Simulation summary

Task: estimate the r2SCAN+rVV10 result for orthorhombic Ba1 Sn5 Te7 (Cmcm).
Answer: formation energy -0.53 eV atom⁻¹

Task: estimate the r2SCAN+rVV10 result for TaRuS4 (Amm2).
Answer: formation energy -0.88 eV atom⁻¹

Q: What does r2SCAN+rVV10 give for triclinic C6H11AlCl2O (P-1)?
A: The formation energy is -0.55 eV atom⁻¹.

Q: What does r2SCAN give for monoclinic Ga4 La3 Si4 (C2/m)?
A: The formation energy is -0.56 eV atom⁻¹.

Task: estimate the r2SCAN result for tetragonal Ge1 In3 Pd4 Sr2 (P-4m2).
Answer: formation energy -0.66 eV atom⁻¹

Q: What does r2SCAN give for triclinic Al1 Ga12 Zn3 (P-1)?
A: The formation energy is 0.10 eV atom⁻¹.

Q: What does r2SCAN+U give for MgCoP2O7 (P21/c)?
A: The formation energy is -2.50 eV atom⁻¹.

Q: What does r2SCAN+rVV10 give for triclinic Ag2 Cl8 Cu1 Pu1 (P-1)?
A: The formation energy is -1.29 eV atom⁻¹.

Q: What does r2SCAN give for tetragonal As1 Mg1 Rh2 (P4/mmm)?
A: The formation energy is -0.50 eV atom⁻¹.

Q: What does r2SCAN+U give for orthorhombic O4 Ta1 W1 (Cmmm)?
A: The formation energy is -2.54 eV atom⁻¹.

Q: What does r2SCAN give for orthorhombic Fe1 Si2 Ti8 (Immm)?
A: The formation energy is -0.33 eV atom⁻¹.

Task: estimate the r2SCAN result for tetragonal Ga2 Rh4 Sc1 Zn1 (P4/mmm).
Answer: formation energy -0.87 eV atom⁻¹